First-principles data

## TaCo2Al (P4/mmm), spins ferromagnetic
DFT-PBEsol results
magnetization M: 0.33 μ_B/atom
experiment: TaCo2Al (phase not stated): saturation moment per atom = 0.375 μB (at 4.2 or 5 K)